DFT results

HSE06 hybrid DFT predicts that F on O's site in amorphous In-Ga-Zn oxide (In:Ga:Zn = 10:1:1) (remark: a learned potential made the glass; not checked against measurements; a lower hop is often missed; one hop doesn't show how mobile it is; the sites that gave a value needn't be typical) has a standard deviation over sites of the lowest single-hop barrier (charge +1, F moves to another place) of 0.48 eV.
r2SCAN meta-GGA predicts that interstitial H in amorphous In-W oxide (In:W = 5:1) (remark: a learned potential made the glass; not checked against measurements; in r2SCAN it would probably ionise first at some sites) has a standard deviation over sites of the lowest single-hop barrier (charge -1, from H on metal to a hydroxyl) of 0.38 eV and a standard deviation over sites of the lowest single-hop barrier (charge -1, H moves among the metals) of 0.24 eV.